| formula | space group | system | theory | remark | result |
|---|---|---|---|---|---|
| additional O atom in a-Ti35Si22N43 | - | mean over cells, no tunneling | r2SCAN + harmonic transition-state theory | not checked against measurements; mostly host atoms move at a saddle, so the prefactor is poor; a site's energy may be too low, if the glass itself settled; a most stable site has a host atom moved to another place, and a lower one may have been missed; for H in metallic glasses such barriers are mostly above the measured ones; a learned potential made the glass; may be off by several orders of magnitude | log10 of the diffusivity in m²/s (25 °C) -42.7; log10 of the diffusivity in m²/s (100 °C) -35.4; log10 of the diffusivity in m²/s (400 °C) -22.5 |
| vanadium disilicide (VSi2) | P6222, No. 180 | interstitial H diffusion, no tunneling, in the fastest direction, along [001] | r2SCAN+rVV10 + harmonic transition-state theory on rescaled r2SCAN geometries and vibrations | not checked against measurements | log10 of the diffusivity in m²/s (100 °C) -11.9; log10 of the diffusivity in m²/s (400 °C) -9.4; log10 of the diffusivity in m²/s (800 °C) -8.2; activation energy of diffusion (Arrhenius slope at 400 °C) 0.42 eV; log10 of the diffusion prefactor D0 in m²/s (400 °C) -6.2 |
| TiN | Fm-3m | B migration by the interstitial mechanism | r2SCAN + harmonic transition-state theory | not checked against measurements; most of the impurity would be trapped at vacancies, so a measured diffusivity would be lower | log10 of the diffusivity in m²/s (100 °C) -20.7; log10 of the diffusivity in m²/s (400 °C) -14.6; log10 of the diffusivity in m²/s (800 °C) -11.7; activation energy of diffusion (Arrhenius slope at 400 °C) 1.02 eV; log10 of the diffusion prefactor D0 in m²/s (400 °C) -6.9 |
| titanium monosilicide (TiSi) | Pnma, No. 62 | interstitial H diffusion, no tunneling, in the fastest direction, along [010] | RPBE + harmonic transition-state theory on rescaled r2SCAN geometries and vibrations | not checked against measurements | log10 of the diffusivity in m²/s (100 °C) -14.7; log10 of the diffusivity in m²/s (400 °C) -10.8; log10 of the diffusivity in m²/s (800 °C) -9.0; activation energy of diffusion (Arrhenius slope at 400 °C) 0.65 eV; log10 of the diffusion prefactor D0 in m²/s (400 °C) -5.9 |